Computed values

formula; space group; functional; result; measured
Li4Au2InSn; I-42d, tetragonal; DFT (r2SCAN); "density 8.00 g cm⁻³; decomposition energy (negative if stable) 0 meV/atom; energy of cohesion 2.89 eV atom⁻¹; D(EF) 0.27 per eV per atom"; -
AlCr2Nb3O12; P2/c; DFT (r2SCAN); "density 5.32 g cm⁻³; decomposition energy (negative if stable) 6 meV/atom; energy of cohesion 6.39 eV atom⁻¹"; -
TaC; P6_3/mmc, hexagonal; r²SCAN+rVV10; "density 14.33 g cm⁻³; decomposition energy (negative if stable) 28 meV/atom; energy of cohesion 8.72 eV atom⁻¹; D(EF) 0.24 per eV per atom"; "TaC (B1, Fm-3m): cohesive energy 1635 kJ/mol; TaC (NaCl type, Fm-3m): density 14.5 g/cm³ (X-ray density)"
SrCaAlSi2; Pnma, orthorhombic; DFT-PBEsol; "density 3.13 g cm⁻³; decomposition energy (negative if stable) 93 meV/atom; D(EF) 0.45 per eV per atom"; -
Rb3As9P2; Pbcn, orthorhombic; r²SCAN+rVV10; "density 3.73 g cm⁻³; decomposition energy (negative if stable) 2 meV/atom; energy of cohesion 2.99 eV atom⁻¹"; -
Sn4AsP3; R-3; r²SCAN+rVV10; "density 4.77 g cm⁻³; decomposition energy (negative if stable) 40 meV/atom; energy of cohesion 3.48 eV atom⁻¹"; -
Gd2Si2O7; P-1, triclinic; DFT (r2SCAN); "density 5.91 g cm⁻³; decomposition energy (negative if stable) -24 meV/atom; energy of cohesion 6.83 eV atom⁻¹"; density 5.99 g/cm³ (type B (triclinic), powder, X-ray density)
BeB10C4; C2, monoclinic; r²SCAN+rVV10; "density 2.60 g cm⁻³; decomposition energy (negative if stable) 137 meV/atom; energy of cohesion 6.53 eV atom⁻¹"; -
Mg4RhCu; P6_222, hexagonal; revTPSS; "density 4.07 g cm⁻³; D(EF) 0.43 per eV per atom"; -
Li2Si; Pnma, orthorhombic; DFT (r2SCAN); "density 1.63 g cm⁻³; decomposition energy (negative if stable) 44 meV/atom; energy of cohesion 2.83 eV atom⁻¹; D(EF) 0.18 per eV per atom"; Li2Si (C2/m): density 1.364 g/cm³
InAlS2; I4/mcm; DFT (r2SCAN); "density 3.67 g cm⁻³; energy of cohesion 3.91 eV atom⁻¹"; -
Ni2FeS3; Pmmn; DFT (r2SCAN); "density 4.26 g cm⁻³; decomposition energy (negative if stable) 70 meV/atom; energy of cohesion 4.24 eV atom⁻¹; D(EF) 0.59 per eV per atom"; -
VCr3B8; Cm, monoclinic; DFT (r2SCAN); "density 5.13 g cm⁻³; energy of cohesion 5.81 eV atom⁻¹; D(EF) 0.306 per eV per atom"; -
MgSnGe2Se4; P-4m2; r²SCAN+rVV10; "density 5.40 g cm⁻³; decomposition energy (negative if stable) 102 meV/atom; energy of cohesion 3.53 eV atom⁻¹; D(EF) 0.02 per eV per atom"; -
W12O32N; Amm2; DFT (r2SCAN); "density 7.44 g cm⁻³; decomposition energy (negative if stable) 44 meV/atom; energy of cohesion 6.46 eV atom⁻¹; D(EF) 0.18 per eV per atom"; -
Dy2CuAg; Fm-3m, cubic; DFT-PBEsol; "density 9.66 g cm⁻³; D(EF) 0.53 per eV per atom"; -